(31-40) 180° domain wall in wurtzite GaN, IDB* with kinks 3.5 u.c. apart, migration step = shift of the existing kinks, +3% biaxial strain ⊥ c; r²SCAN+rVV10; mean Ga bond length inside a domain 1.974 Å; mean Ga bond length at the domain wall 1.971 Å; mean Ga bond length at the transition state for domain-wall motion 1.977 Å
brookite TiO2 with 4 Ga for Ti and 2 O vacancies in 8 formula units, lowest arrangement found, stress-free, space group P21; r²SCAN+rVV10 (remark: not checked against measurements; the brookite cell's phonons weren't tested); average bond length at the Ga sites 1.835 Å; ECN of Ga 3.9; average bond length at the Ti sites 1.944 Å; ECN of Ti 5.8